Relaxed structures from a DFT study of CoAl (Pm-3m); under a constant hydrostatic tension of 2 GPa, in shear on (110) along [001]

They can include metastable forms, forms that only their symmetry keeps from distorting, and reference structures, such as a clean host or a free molecule. Many lattices were held, and may come from another functional.

The crystal (CoAl), relaxed in r2SCAN with the lattice free, under a hydrostatic tension of 2 GPa:
{"group": "Pm-3m", "cell": {"a": 2.829}, "sites": [["Al", "1b", 0.5, 0.5, 0.5], ["Co", "1a", 0, 0, 0]]}

The crystal (CoAl), relaxed in r2SCAN with its shear strain held at 1.4% and its other strains free, under a hydrostatic tension of 2 GPa:
{"group": "C2/m", "cell": {"a": 4.003, "b": 4.001, "c": 2.829, "beta": 90.8}, "sites": [["Al", "2d", 0, 0.5, 0.5], ["Co", "2a", 0, 0, 0]]}

The crystal (CoAl), relaxed in r2SCAN with its shear strain held at 3.5% and its other strains free, under a hydrostatic tension of 2 GPa:
{"group": "C2/m", "cell": {"a": 4.011, "b": 4.0, "c": 2.828, "beta": 92.0}, "sites": [["Al", "2d", 0, 0.5, 0.5], ["Co", "2a", 0, 0, 0]]}

The crystal (CoAl), relaxed in r2SCAN with its shear strain held at 7% and its other strains free, under a hydrostatic tension of 2 GPa:
{"group": "C2/m", "cell": {"a": 4.037, "b": 3.997, "c": 2.825, "beta": 93.98}, "sites": [["Al", "2d", 0, 0.5, 0.5], ["Co", "2a", 0, 0, 0]]}

The crystal (CoAl), relaxed in r2SCAN with its shear strain held at 10.5% and its other strains free, under a hydrostatic tension of 2 GPa:
{"group": "C2/m", "cell": {"a": 4.08, "b": 3.993, "c": 2.821, "beta": 95.91}, "sites": [["Al", "2d", 0, 0.5, 0.5], ["Co", "2a", 0, 0, 0]]}

The crystal (CoAl), relaxed in r2SCAN with its shear strain held at 14% and its other strains free, under a hydrostatic tension of 2 GPa:
{"group": "C2/m", "cell": {"a": 4.136, "b": 3.987, "c": 2.816, "beta": 97.78}, "sites": [["Al", "2d", 0, 0.5, 0.5], ["Co", "2a", 0, 0, 0]]}

The crystal (CoAl), relaxed in r2SCAN with its shear strain held at 17.5% and its other strains free, under a hydrostatic tension of 2 GPa:
{"group": "C2/m", "cell": {"a": 4.204, "b": 3.979, "c": 2.81, "beta": 99.59}, "sites": [["Al", "2d", 0, 0.5, 0.5], ["Co", "2a", 0, 0, 0]]}

The crystal (CoAl), relaxed in r2SCAN with its shear strain held at 21% and its other strains free, under a hydrostatic tension of 2 GPa:
{"group": "C2/m", "cell": {"a": 4.279, "b": 3.975, "c": 2.804, "beta": 101.32}, "sites": [["Al", "2d", 0, 0.5, 0.5], ["Co", "2a", 0, 0, 0]]}

The crystal (CoAl), relaxed in r2SCAN with its shear strain held at 24.5% and its other strains free, under a hydrostatic tension of 2 GPa:
{"group": "C2/m", "cell": {"a": 4.362, "b": 3.971, "c": 2.797, "beta": 102.99}, "sites": [["Al", "2d", 0, 0.5, 0.5], ["Co", "2a", 0, 0, 0]]}

The crystal (CoAl), relaxed in r2SCAN with its shear strain held at 31.5% and its other strains free, under a hydrostatic tension of 2 GPa:
{"group": "C2/m", "cell": {"a": 4.54, "b": 3.968, "c": 2.783, "beta": 106.12}, "sites": [["Al", "2d", 0, 0.5, 0.5], ["Co", "2a", 0, 0, 0]]}

The crystal (CoAl), relaxed in r2SCAN with its shear strain held at 35% and its other strains free, under a hydrostatic tension of 2 GPa:
{"group": "C2/m", "cell": {"a": 4.634, "b": 3.971, "c": 2.774, "beta": 107.59}, "sites": [["Al", "2d", 0, 0.5, 0.5], ["Co", "2a", 0, 0, 0]]}

The crystal (CoAl), relaxed in r2SCAN with its shear strain held at 28% and its other strains free, under a hydrostatic tension of 2 GPa:
{"group": "C2/m", "cell": {"a": 4.449, "b": 3.968, "c": 2.791, "beta": 104.59}, "sites": [["Al", "2d", 0, 0.5, 0.5], ["Co", "2a", 0, 0, 0]]}

The crystal (CoAl), relaxed in PBEsol with the lattice free, under a hydrostatic tension of 2 GPa:
{"group": "Pm-3m", "cell": {"a": 2.834}, "sites": [["Al", "1b", 0.5, 0.5, 0.5], ["Co", "1a", 0, 0, 0]]}

The crystal (CoAl), relaxed in PBEsol with its shear strain held at 1.4% and its other strains free, under a hydrostatic tension of 2 GPa:
{"group": "C2/m", "cell": {"a": 4.01, "b": 4.008, "c": 2.834, "beta": 90.8}, "sites": [["Al", "2d", 0, 0.5, 0.5], ["Co", "2a", 0, 0, 0]]}

The crystal (CoAl), relaxed in PBEsol with its shear strain held at 3.5% and its other strains free, under a hydrostatic tension of 2 GPa:
{"group": "C2/m", "cell": {"a": 4.018, "b": 4.007, "c": 2.832, "beta": 92.0}, "sites": [["Al", "2d", 0, 0.5, 0.5], ["Co", "2a", 0, 0, 0]]}

The crystal (CoAl), relaxed in PBEsol with its shear strain held at 7% and its other strains free, under a hydrostatic tension of 2 GPa:
{"group": "C2/m", "cell": {"a": 4.047, "b": 4.005, "c": 2.827, "beta": 93.98}, "sites": [["Al", "2d", 0, 0.5, 0.5], ["Co", "2a", 0, 0, 0]]}

The crystal (CoAl), relaxed in PBEsol with its shear strain held at 10.5% and its other strains free, under a hydrostatic tension of 2 GPa:
{"group": "C2/m", "cell": {"a": 4.092, "b": 4.0, "c": 2.821, "beta": 95.9}, "sites": [["Al", "2d", 0, 0.5, 0.5], ["Co", "2a", 0, 0, 0]]}

The crystal (CoAl), relaxed in PBEsol with its shear strain held at 14% and its other strains free, under a hydrostatic tension of 2 GPa:
{"group": "C2/m", "cell": {"a": 4.15, "b": 3.994, "c": 2.816, "beta": 97.77}, "sites": [["Al", "2d", 0, 0.5, 0.5], ["Co", "2a", 0, 0, 0]]}

The crystal (CoAl), relaxed in PBEsol with its shear strain held at 17.5% and its other strains free, under a hydrostatic tension of 2 GPa:
{"group": "C2/m", "cell": {"a": 4.22, "b": 3.988, "c": 2.808, "beta": 99.57}, "sites": [["Al", "2d", 0, 0.5, 0.5], ["Co", "2a", 0, 0, 0]]}

The crystal (CoAl), relaxed in PBEsol with its shear strain held at 21% and its other strains free, under a hydrostatic tension of 2 GPa:
{"group": "C2/m", "cell": {"a": 4.298, "b": 3.982, "c": 2.802, "beta": 101.29}, "sites": [["Al", "2d", 0, 0.5, 0.5], ["Co", "2a", 0, 0, 0]]}

The crystal (CoAl), relaxed in PBEsol with its shear strain held at 24.5% and its other strains free, under a hydrostatic tension of 2 GPa:
{"group": "C2/m", "cell": {"a": 4.382, "b": 3.978, "c": 2.796, "beta": 102.95}, "sites": [["Al", "2d", 0, 0.5, 0.5], ["Co", "2a", 0, 0, 0]]}

The crystal (CoAl), relaxed in PBEsol with its shear strain held at 31.5% and its other strains free, under a hydrostatic tension of 2 GPa:
{"group": "C2/m", "cell": {"a": 4.565, "b": 3.976, "c": 2.78, "beta": 106.06}, "sites": [["Al", "2d", 0, 0.5, 0.5], ["Co", "2a", 0, 0, 0]]}

The crystal (CoAl), relaxed in PBEsol with its shear strain held at 28% and its other strains free, under a hydrostatic tension of 2 GPa:
{"group": "C2/m", "cell": {"a": 4.472, "b": 3.976, "c": 2.788, "beta": 104.54}, "sites": [["Al", "2d", 0, 0.5, 0.5], ["Co", "2a", 0, 0, 0]]}

The crystal (CoAl), relaxed in RPBE with the lattice free, under a hydrostatic tension of 2 GPa:
{"group": "Pm-3m", "cell": {"a": 2.885}, "sites": [["Al", "1b", 0.5, 0.5, 0.5], ["Co", "1a", 0, 0, 0]]}

The crystal (CoAl), relaxed in RPBE with its shear strain held at 1.4% and its other strains free, under a hydrostatic tension of 2 GPa:
{"group": "C2/m", "cell": {"a": 4.081, "b": 4.079, "c": 2.885, "beta": 90.8}, "sites": [["Al", "2d", 0, 0.5, 0.5], ["Co", "2a", 0, 0, 0]]}

The crystal (CoAl), relaxed in RPBE with its shear strain held at 3.5% and its other strains free, under a hydrostatic tension of 2 GPa:
{"group": "C2/m", "cell": {"a": 4.09, "b": 4.079, "c": 2.883, "beta": 92.0}, "sites": [["Al", "2d", 0, 0.5, 0.5], ["Co", "2a", 0, 0, 0]]}

The crystal (CoAl), relaxed in RPBE with its shear strain held at 7% and its other strains free, under a hydrostatic tension of 2 GPa:
{"group": "C2/m", "cell": {"a": 4.12, "b": 4.077, "c": 2.878, "beta": 93.97}, "sites": [["Al", "2d", 0, 0.5, 0.5], ["Co", "2a", 0, 0, 0]]}

The crystal (CoAl), relaxed in RPBE with its shear strain held at 10.5% and its other strains free, under a hydrostatic tension of 2 GPa:
{"group": "C2/m", "cell": {"a": 4.166, "b": 4.072, "c": 2.872, "beta": 95.9}, "sites": [["Al", "2d", 0, 0.5, 0.5], ["Co", "2a", 0, 0, 0]]}

The crystal (CoAl), relaxed in RPBE with its shear strain held at 14% and its other strains free, under a hydrostatic tension of 2 GPa:
{"group": "C2/m", "cell": {"a": 4.226, "b": 4.066, "c": 2.867, "beta": 97.77}, "sites": [["Al", "2d", 0, 0.5, 0.5], ["Co", "2a", 0, 0, 0]]}

The crystal (CoAl), relaxed in RPBE with its shear strain held at 17.5% and its other strains free, under a hydrostatic tension of 2 GPa:
{"group": "C2/m", "cell": {"a": 4.297, "b": 4.06, "c": 2.861, "beta": 99.56}, "sites": [["Al", "2d", 0, 0.5, 0.5], ["Co", "2a", 0, 0, 0]]}

The crystal (CoAl), relaxed in RPBE with its shear strain held at 21% and its other strains free, under a hydrostatic tension of 2 GPa:
{"group": "C2/m", "cell": {"a": 4.378, "b": 4.054, "c": 2.855, "beta": 101.29}, "sites": [["Al", "2d", 0, 0.5, 0.5], ["Co", "2a", 0, 0, 0]]}

The crystal (CoAl), relaxed in RPBE with its shear strain held at 24.5% and its other strains free, under a hydrostatic tension of 2 GPa:
{"group": "C2/m", "cell": {"a": 4.464, "b": 4.049, "c": 2.849, "beta": 102.94}, "sites": [["Al", "2d", 0, 0.5, 0.5], ["Co", "2a", 0, 0, 0]]}

The crystal (CoAl), relaxed in RPBE with its shear strain held at 31.5% and its other strains free, under a hydrostatic tension of 2 GPa:
{"group": "C2/m", "cell": {"a": 4.652, "b": 4.048, "c": 2.835, "beta": 106.04}, "sites": [["Al", "2d", 0, 0.5, 0.5], ["Co", "2a", 0, 0, 0]]}

The crystal (CoAl), relaxed in RPBE with its shear strain held at 28% and its other strains free, under a hydrostatic tension of 2 GPa:
{"group": "C2/m", "cell": {"a": 4.556, "b": 4.047, "c": 2.842, "beta": 104.52}, "sites": [["Al", "2d", 0, 0.5, 0.5], ["Co", "2a", 0, 0, 0]]}
